Computed values

We ran HSE on a near-interface O vacancy with incorporated H in the Al<sub>2</sub>O<sub>3</sub>/Ge(001) stack (a-Al<sub>2</sub>O<sub>3</sub> region, 0.4 Å from interface 1 (top face of Ge(001) facing Al<sub>2</sub>O<sub>3</sub>)) (remark: one site in one model; includes a wider rearrangement of the stack; its rebonding leaves an atom further out short of a bond; not checked against measurements) and found that its energy gained by binding H, relative to interstitial H 5.8 Å into a-Al<sub>2</sub>O<sub>3</sub>, for E<sub>F</sub> at the Ge conduction-band edge is 0.09 eV.